(10$\bar{1}$)-oriented Ba$_3$NF$_3$ surface (P2$_1$/m) | r2SCAN | γ$_{surf}$: 0.25 J/m2
(010)-oriented AlScBeZnO$_5$ surface (Pc) | r2SCAN | γ$_{surf}$: 1.25 J/m2
gallium aluminum phosphide GaAl$_2$P$_3$ (Cmc2$_1$), (110) facet | r2SCAN | γ$_{surf}$: 0.87 J/m2
rhodium iridium phosphide RhIrP (Pnma), (001) facet | r2SCAN | γ$_{surf}$: 1.60 J/m2